## α-cristobalite SiO2(101) with 4.9 single silanols per nm², C atom (in C4H10AlO4; bonded to H, O and 2 C) of the adsorbed product of the step O-AlMe(OiPr)* + O3 → O-Al(OiPr)(OOOMe)* (earlier: AlMe2(OiPr) monomer binds at O-H and loses Me as CH4), coverage 0.61 per nm²
HSE06 ΔSCF on r²SCAN+rVV10 geometries results
remark: its lab check passed, but had no case like this; the product may have lower forms
core-level C 1s binding energy (from the vacuum level of the adsorbate-free surface, calibrated to one measured line): 292.00 eV